{"compound": "Mg3Au4Al2", "space_group": "C2/m", "method": "DFT-r2SCAN", "elastic tensor component C11 [GPa]": 152, "elastic tensor component C12 [GPa]": 72.9, "elastic tensor component C13 [GPa]": 55.6, "elastic tensor component C22 [GPa]": 153, "elastic tensor component C23 [GPa]": 52.5, "elastic tensor component C33 [GPa]": 172}
{"compound": "SrAu2In", "space_group": "R-3m", "method": "DFT-r2SCAN", "imaginary dielectric function ε2 (interband only) at 0.5 eV": 37, "imaginary dielectric function ε2 (interband only) at 0.75 eV": 26, "imaginary dielectric function ε2 (interband only) at 1 eV": 11, "imaginary dielectric function ε2 (interband only) at 1.25 eV": 8.6, "imaginary dielectric function ε2 (interband only) at 1.5 eV": 9.6, "imaginary dielectric function ε2 (interband only) at 2 eV": 6.1}